DFT results

| formula | space group | theory | (ρλ)_max (worst transport axis) [×10⁻¹⁶ Ω m²] |
|---|---|---|---|
| Y3Rh6Si5 | Pmmn, no. 59 | r²SCAN | 35.9 |
| Zr2PdZn | P4/mmm, no. 123 | r²SCAN | 12.8 |